Calculated properties

N<sub>2</sub>O* dissociation to NO* and N* on the PhEt-covered Mo(110) surface (1.7 PhEt/nm²), 1.75 nm² cell, PhEt: ethylbenzene by optB88-vdW//rev-vdW-DF2 (remark: the same calculation in rev-vdW-DF2 missed its lab check on clean surfaces' barriers; the search may have missed a lower arrangement of the layer) -> reverse reaction barrier with respect to separately adsorbed products 2.64 eV, E<sub>TS</sub> relative to the gas-phase reactant -2.55 eV